{"formula": "hydroxylated wurtzite ZnO(0001) with a bridging OH density of 5.6 × 10¹⁴ cm⁻²", "case": "Ga atom (in C4H10Ga; bonded to 2 C, and to 2 O of the surface) of reacted GaEt3 (split into C4H10Ga (on O) and C2H5 (on Zn)), 0.92 nm⁻² coverage", "xc": "r²SCAN+rVV10", "remark": "the slab has an unscreened polarization field; other products may be lower", "bond length Ga-C [Å]": 1.98, "shortest bond length Ga-O (to the surface) [Å]": 1.93, "longest bond length Ga-O (to the surface) [Å]": 1.94, "height above the adsorbate-free surface's top heavy atom [Å]": 1.9}
{"formula": "bare Ta(110)", "case": "Ga atom (in CH3Ga; bonded to C, and to 3 Ta of the surface) of reacted GaMe3 (split into CH3Ga (on Ta) and 2 × CH3 (on Ta)), coverage 0.81 per nm²", "xc": "r²SCAN+rVV10", "remark": "other products may be lower", "bond length Ga-C [Å]": 1.96, "shortest bond length Ga-Ta (to the surface) [Å]": 2.67, "longest bond length Ga-Ta (to the surface) [Å]": 2.81, "height above the adsorbate-free surface's top heavy atom [Å]": 2.1}